First-principles data

Ti6IrGa3 in P21/m | r2SCAN meta-GGA | Js: 0.016 T | electron spin polarisation at εF: -28 %